DFT results

## HfZrO4 (Pmmn), neutral O vacancy (site 3 of 4), 48-atom cell, from the pure elements
DFT-PBE results
formation energy E_f: 5.97 eV

## WNbSe4 (P-6m2), neutral vacancy on the selenium sublattice (next to 3 W), 24-atom cell, μ_i = μ_i(pure element)
rev-vdW-DF2 results
formation energy E_f: 3.44 eV

## Al2Mg (Cmmm), neutral vacancy on the aluminum sublattice (site 2 of 3), 36-atom supercell, Mg-rich conditions
PET-MAD-S 1.6 (machine-learned potential) results
formation energy E_f: 0.62 eV

## Ti3PbO8 (Cmmm), neutral vacancy on the oxygen sublattice (next to 1 O, 1 Pb and 2 Ti), 24-atom cell, μ_i = μ_i(pure element)
DFT-PBE results
remark: doubtful: it includes the strain energy of another functional's geometry
formation energy E_f: 1.09 eV

## ZnCd5S6 (P3m1), neutral vacancy on the sulfur sublattice (site 4 of 6), 48-atom cell, μ_i = μ_i(pure element)
PET-OMat-S+D3(BJ) (machine-learned potential) results
formation energy E_f: 3.27 eV

## Cd3SeTe2 (C2), neutral selenium antisite on the tellurium site, 24-atom cell, μ_i = μ_i(pure element)
DFT-PBEsol results
formation energy E_f: -0.32 eV

## Ga4SnSe7 (Pc), neutral vacancy on the selenium sublattice (site 6 of 7), 24-atom cell, μ_i = μ_i(pure element)
SCAN results
remark: doubtful: it includes the strain energy of another functional's geometry
formation energy E_f: 2.24 eV

## ordered Zr0.5Ti0.5Si2 (Amm2), neutral vacancy on the silicon sublattice (site 2 of 4), 30-atom cell, μ_i = μ_i(pure element)
DFT (LDA) results
remark: doubtful: it includes the strain energy of another functional's geometry
formation energy E_f: 1.35 eV

## CuSrSb (P63/mmc), neutral antimony antisite on the copper site, 24-atom cell, μ_i = μ_i(pure element)
DFT-PBEsol results
formation energy E_f: 0.99 eV

## ordered PtS0.75Se0.75Te0.5 (Pm), neutral vacancy on the selenium sublattice (site 3 of 3), 24-atom cell, μ_i = μ_i(pure element)
PBE+D3(BJ) results
formation energy E_f: 1.64 eV

## alpha-Al2ZnS4, neutral vacancy on the aluminum sublattice, 28-atom cell, μ_i = μ_i(pure element)
DFT-r2SCAN results
formation energy E_f: 6.94 eV

## A15 Nb3Al (Pm-3n), neutral Nb-on-Al antisite, 32-atom cell, Al-rich
DFT-PBEsol results
formation energy E_f: 0.55 eV